Q: What does LDA give for CdH2O2 (P-3m1, trigonal)?
A: The calculated minimum vertical band gap is 2.022 eV.